When the reaction WF6(g) + 7/4 Si2H6(g) → WSi2(s) + 3/2 SiF4(g) + 21/4 H2(g) is calculated with RPBE//rev-vdW-DF2 (remark: this method missed its lab check, putting depositions too far uphill), the electronic energy of reaction is -5.60 eV, the Gibbs free energy of reaction at 200 °C and 1 bar partial pressure of each gas is -7.59 eV, the Gibbs free energy of reaction at 300 °C and 1 bar partial pressure of each gas is -7.97 eV and the Gibbs free energy of reaction at 400 °C and 1 bar partial pressure of each gas is -8.35 eV. When the reaction Mo(acac)3(g) + 7/3 BH3(g) → Mo(s) + 7/3 BH2OC(CH3)(CHC(CH3)(O))(g) + 4/3 C2H4(g) + 2/3 CO2(g) + 5/6 H2(g) (acac: acetylacetonate) is calculated with rev-vdW-DF2 (remark: this method missed its lab check, putting depositions too far uphill), the electronic energy of reaction is -2.79 eV, the Gibbs free energy of reaction at 200 °C and 1 bar partial pressure of each gas is -4.03 eV, the Gibbs free energy of reaction at 300 °C and 1 bar partial pressure of each gas is -4.29 eV and the Gibbs free energy of reaction at 400 °C and 1 bar partial pressure of each gas is -4.54 eV.